DFT results

In4P3Sb [Pm-3m, no. 221], cell parameters taken from In4SbAs3 / DFT-HSE06 / calculated electronic band gap 0.0 eV
CuPN2 [I-42d] / TM / calculated electronic band gap 1.8 eV
C40 CrSi2 [P6222] / DFT (LDA) / calculated electronic band gap 0.3 eV [experiment: band gap = 0.35 eV (C40, thermal gap, resistivity and Hall effect)]
SrCaSi [P42/mmc] / HLE17 / calculated electronic band gap 0.7 eV
NbCo [P2/m] / HISS / calculated electronic band gap 0.0 eV
AsBa2F2SbZn2 [P4mm, no. 99], ε_[100] = -1.5%, uniaxial / PBE0-1/3 / calculated electronic band gap 1.7 eV
Al5As5Bi2In2 [R3m, no. 160] / HISS+SOC (remark: doubtful: the gap is so narrow that the bands may be crossed or inverted) / calculated electronic band gap 0.1 eV
HfNiS4Zr [Cm, no. 8] / PBEsol+DMFT / calculated electronic band gap 0.2 eV
Mg3ZnTe4 [P-43m], +4.5% biaxial strain in the (111) plane / HISS / calculated electronic band gap 2.6 eV
Bi2CaMg2 [P-3m1, no. 164], +1.5% biaxial strain in (0001), no Poisson relaxation / DFT-HSE06 / calculated electronic band gap 0.9 eV
wurtzite BeO [P63mc], at 2 GPa / mBJ / calculated electronic band gap 9.7 eV [experiment: BeO (wurtzite, P63mc) at ambient pressure: band gap = 10.63 eV (77 K, direct)]
Ta5Ru [Cmmm], +1.5% uniaxial strain along [100] / HISS / calculated electronic band gap 0.0 eV